With rSCAN, we obtain for intermetallic MnPd2Ga (Fm-3m) an electronic density of states near the Fermi level (within about 0.2 eV) of 0.426 states/eV per atom, an average vF of 7.766 10⁵ m/s, a spin polarization near EF of -17.70 % and a maximum site-projected spin moment of 3.986 Bohr magnetons.
With LDA, we obtain for the hafnium molybdenum platinum sulfide HfMoPtS6 (P3m1) an electronic density of states near the Fermi level (within about 0.2 eV) of 0.207 states/eV per atom.
With HSE06, we obtain for SrPdCu4 (P-6m2) (-1.5% biaxial strain in the (0001) plane) an electronic density of states near the Fermi level (within about 0.2 eV) of 0.229 states/eV per atom.
Calculations on intermetallic Ru4CoNi3 (Imm2) (under 20 GPa) with PBEsol yield an electronic density of states near the Fermi level (within about 0.2 eV) of 1.091 states/eV per atom, a spin polarization near EF of -5.61 % and a maximum site-projected spin moment of 0.788 Bohr magnetons.
With LDA, we obtain for SeSn3Te5 (P3m1) an electronic density of states near the Fermi level (within about 0.2 eV) of 0.600 states/eV per atom.
Calculations on intermetallic IrCo4Ni2 (R3m) (-1% isotropic strain within the (0001) plane) with BEEF-vdW yield an electronic density of states near the Fermi level (within about 0.2 eV) of 1.149 states/eV per atom, a spin polarization near EF of -51.00 % and a maximum site-projected spin moment of 1.724 Bohr magnetons.
With PBEsol, we obtain for intermetallic Ti2VMo2 (R-3m) (under 2 GPa) an electronic density of states near the Fermi level (within about 0.2 eV) of 1.253 states/eV per atom.
With HISS, we obtain for the barium scandium bismuth nitride Ba2ScBiN6 (P4/mmm) ([110] axis strained uniaxially by +1.6%) an electronic density of states near the Fermi level (within about 0.2 eV) of 0.562 states/eV per atom, an energy relative to the unstrained structure of -1.634 meV atom⁻¹ and an axial stress under uniaxial loading (tensile positive) of -1.378 GPa.
With WC, we obtain for intermetallic Sc3CuPd (P2/m) an electronic density of states near the Fermi level (within about 0.2 eV) of 1.037 states/eV per atom.
Calculations on Ca2Ni4AgSb3 (P-4m2) with r²SCAN+rVV10 yield an electronic density of states near the Fermi level (within about 0.2 eV) of 0.509 states/eV per atom.
Calculations on intermetallic TaTiCo6 (Pmm2) (+1% isotropic strain within the (001) plane) with PBEsol yield an electronic density of states near the Fermi level (within about 0.2 eV) of 1.183 states/eV per atom, a spin polarization near EF of -47.48 %, a maximum site-projected spin moment of 0.973 Bohr magnetons, an energy relative to the unstrained structure of 2.793 meV atom⁻¹ and a ⟨σ∥⟩ (tension positive) of 3.771 GPa.
Calculations on intermetallic La3Li2Sn2 (Immm) ((001) plane strained biaxially by +2.4%, remaining dimensions unchanged) with r²SCAN yield an electronic density of states near the Fermi level (within about 0.2 eV) of 0.887 states/eV per atom, an energy relative to the unstrained structure of 9.840 meV atom⁻¹ and a ⟨σ∥⟩ (tension positive) of 2.292 GPa.
Calculations on intermetallic V5Cr3 (P4/mmm) (+2% uniaxial deformation along [110], cell otherwise fixed) with PBEsol yield an electronic density of states near the Fermi level (within about 0.2 eV) of 1.153 states/eV per atom, an energy relative to the unstrained structure of 3.916 meV atom⁻¹ and an axial stress under uniaxial loading (tensile positive) of 5.206 GPa.
With HSE12s, we obtain for intermetallic Ni3PdSn3 (Cm) an electronic density of states near the Fermi level (within about 0.2 eV) of 0.392 states/eV per atom.
Calculations on AlCo3Ge2WZr2 (Pm) with HSE03 yield an electronic density of states near the Fermi level (within about 0.2 eV) of 0.362 states/eV per atom, a spin polarization near EF of 1.57 % and a maximum site-projected spin moment of 1.793 Bohr magnetons.
Calculations on TiVAl (I4mm) (on the lattice of CoVAl) with r²SCAN yield an electronic density of states near the Fermi level (within about 0.2 eV) of 1.000 states/eV per atom, an average vF of 2.304 10⁵ m/s, a spin polarization near EF of 46.84 % and a maximum site-projected spin moment of 0.603 Bohr magnetons.
Calculations on the titanium iridium boride TiIr2B4 (Immm) (with the lattice vectors of TiCo2B4) with PBEsol yield an electronic density of states near the Fermi level (within about 0.2 eV) of 0.396 states/eV per atom.
With HSE06, we obtain for the gold silver antimonide Au5AgSb (P4/mmm) ((100) plane strained biaxially by -4.5%, remaining dimensions unchanged) an electronic density of states near the Fermi level (within about 0.2 eV) of 0.299 states/eV per atom.
Calculations on V7Ni (I4/mmm) with LDA (VWN) yield an electronic density of states near the Fermi level (within about 0.2 eV) of 0.993 states/eV per atom.
With revTPSS, we obtain for antiperovskite Cu4N (Pm-3m) an electronic density of states near the Fermi level (within about 0.2 eV) of 0.336 states/eV per atom.
Calculations on Cr3Si-type PtV3 ((001) plane strained biaxially by +2%, remaining dimensions unchanged) with PBEsol yield an electronic density of states near the Fermi level (within about 0.2 eV) of 1.491 states/eV per atom, an energy relative to the unstrained structure of 17.91 meV atom⁻¹ and a ⟨σ∥⟩ (tension positive) of 10.34 GPa.
With MGGAC, we obtain for LuCo2Ga2 (I4/mmm) an electronic density of states near the Fermi level (within about 0.2 eV) of 0.483 states/eV per atom.
Calculations on intermetallic Y3Au2Ag3 (P-62m) with SCAN yield an electronic density of states near the Fermi level (within about 0.2 eV) of 0.531 states/eV per atom.
Calculations on the iridium indium boride Ir3InB (R-3m) with PBEsol yield an electronic density of states near the Fermi level (within about 0.2 eV) of 0.620 states/eV per atom.